Calculated properties

With phonons alone in r2SCAN, at 300 K, we obtain for Zn3Al in P4/mmm an electron MFP at 300 K from r²SCAN of 14.4 nm.
With DFT-r2SCAN, we obtain for a Cs2Rb4O(110) slab in I4/mmm, tetragonal a surface energy γ of 0.08 J/m^2.